Computed values

Task: estimate the result of a mean-field microkinetic model on rev-vdW-DF2 (worse than guessing on published processes) for thermal atomic layer deposition of NiSi on the mixed Ni/Si-terminated (010) surface of NiSi, indexed with b < a < c, using alternating Ni(Me-amd)2 and SiH3N(CH3)2 pulses, Ni(Me-amd)2 first (doses: 10 Pa for 2 s then 100 Pa for 10 s, with 5 s purges, Me-amd: N,N'-dimethylacetamidinate) (remark: this model missed its lab check; growth from the precursor alone may be false; the precursor already loosens a ligand as it lands; the model has no sink for the precursor's carbon, so any that stays limits growth; saturation is unsure, as dense layers rebuild the surface; by-products leave only because the model's crowding weakens their binding; unlimited, CVD-like growth from an endless supply of gas, off the film's composition, with solid C favoured).
Answer: net growth per cycle (GPC) of Ni at 200 °C 2.9 atoms/nm² and net growth per cycle (GPC) of Si at 200 °C 0.00 atoms/nm²

Task: estimate the result of a mean-field microkinetic model on optB88-vdW//rev-vdW-DF2 (worse than guessing on published processes) for nickel thermal ALD on Ni(111), precursor Ni(CH2CHCH2)2, second reactant CH3CH2I, third reactant H2 (doses: 10 Pa for 2 s then 100 Pa for 10 s then 100 Pa for 10 s, with 5 s purges) (remark: this model missed its lab check; the model has no sink for the precursor's carbon, so any that stays limits growth; unlimited, CVD-like growth from an endless supply of gas, with solid C favoured).
Answer: net growth per cycle (GPC) of Ni at 300 °C 18 atoms/nm² and net growth per cycle (GPC) of Ni at 400 °C 78 atoms/nm²